Ca4AsP7 (No. 8) / HSE (remark: doubtful: it includes the strain energy of another functional's geometry) / ΔH_mix relative to CaAs2 (P21/m) and CaP2 (P21/m): 18.76 meV per atom
Ca4As7P (Cm) / HSE (remark: doubtful: it includes the strain energy of another functional's geometry) / ΔH_mix relative to CaAs2 (P21/m) and CaP2 (P21/m): 6.523 meV per atom